Crystal & Symmetry & Method & Electronic DOS in a window of about ±0.2 eV centered on the Fermi energy [states/eV per atom] \\
\hline
monoclinic Li3Al2Bi2 & C2/m & DFT-PBEsol & 0.220 \\